| Formula | Case | Functional | Spin-up minus spin-down electron count in the atom's Voronoi cell [electrons] |
|---|---|---|---|
| m-HfO<sub>2</sub> | silicon at the hafnium position paired with tantalum at the hafnium position, charge 0, spin 1/2, about C1 symmetry, nucleus: Ta with 7 O at 1.97 to 2.24 Å, part of the defect, 4.0 Å from the atom with the most spin | PBEsol on HSE06 geometries | 0.023 |
| 3C-CSi | beryllium at the silicon position, 3C polytype, charge -1, spin 1/2, about C3v symmetry, nucleus: Si with 4 C at 1.86 to 1.90 Å, 1.86 Å from the atom with the most spin, mean of 3 alike | r2SCAN on HSE06 geometries | 0.003 |